| Compound | Space group | Case | Method | Remark | Electron effective mass [m_0] | observed |
|---|---|---|---|---|---|---|
| Ca<sub>3</sub>Sc<sub>2</sub>O<sub>6</sub> | I4/mmm | - | LAK | - | 1.50 | - |
| CaMnF<sub>6</sub> | Fm-3m | - | DFT-r2SCAN | doubtful | 2.23 | - |
| Fr<sub>2</sub>SnH<sub>6</sub> | P-3m1 | - | DFT-r2SCAN | - | 0.33 | - |
| OCl<sub>2</sub> | I4<sub>1</sub>/amd | - | EV93 | - | 1.31 | - |
| C<sub>6</sub>H<sub>18</sub>Cl<sub>4</sub>P<sub>2</sub>Si | P2<sub>1</sub>/c | under 2 GPa pressure | PBEsol+D3 | doubtful | 1.89 | - |
| BP | P63/mmc | -1.5% biaxial strain in the (0001) plane | r2SCAN+rVV10 | - | 0.40 | unstrained BP (zincblende, F-43m): electron mass = 0.67 m_e (300 K) |
| AgAu<sub>3</sub>Bi<sub>4</sub>O<sub>8</sub> | R-3m | - | r2SCAN+D3(BJ) | - | 0.44 | - |
| InGaWO<sub>6</sub> | P-31c | - | DFT-r2SCAN | - | 1.43 | - |
| A-type yttrium oxide | - | uniaxially strained by -1.2% along [1-100] | DFT-r2SCAN | - | 0.80 | - |
| Ba<sub>2</sub>FeH<sub>6</sub> | Fm-3m | - | optPBE-vdW | doubtful | 2.01 | - |
| Na<sub>4</sub>CdAs<sub>2</sub> | R-3m | (0001) biaxial strain, ε = +1.2% | DFT-PBEsol | - | 0.14 | - |
| Na<sub>2</sub>ZnGeTe<sub>4</sub> | I-4 | lattice fixed to that of Na<sub>2</sub>ZnSnTe<sub>4</sub> | DFT-r2SCAN | - | 1.44 | - |
| titanium dioxide(B) | C2/m | - | GFN1-xTB (tight binding) | doubtful | 2.44 | TiO2 (anatase, I41/amd): electron mass = 1 m_e (smallest effective mass, slightly oxygen-deficient) |
| K4Ag3AuZr2S8 | C2 | - | DFT-PBEsol | - | 0.36 | - |
| Pb<sub>4</sub>SSe<sub>2</sub>Te | Cccm | - | mTASK | doubtful | 0.20 | - |
| wolframite-type indium niobate | - | uniaxially strained by +1.6% along [100] | DFT-r2SCAN | doubtful | 1.12 | - |
| BaLaPSe | R3m | lattice fixed to that of SrLaPSe | DFT-HSE06 | - | 0.33 | - |
| C<sub>6</sub>H<sub>2</sub>B<sub>2</sub>Cl<sub>2</sub>Se<sub>4</sub> | P-1 | - | r2SCAN+D3(BJ) | - | 1.16 | - |
| Ba2ZnAsSb | Cmc21 | - | PBEsol+D3 | - | 0.49 | - |
| lead carbonate | Pmmn | under 8 GPa pressure | rev-vdW-DF2 | doubtful: two programs disagree under rev-vdW-DF2 | 1.28 | - |
| Cd3HgZn4S8 | R3m | - | DFT-PBEsol | - | 0.12 | - |
| α-sodium monouranate | - | +3% [010]/[100] shear strain | DFT-r2SCAN | doubtful | 9.32 | - |
| Al6Te2Se3S | P3m1 | +2% biaxial strain in the (0001) plane | r2SCAN+D3(BJ) | - | 0.43 | - |
| NaAg2AlF6 | Fm-3m | at 3 GPa | DFT-PBEsol | - | 0.45 | - |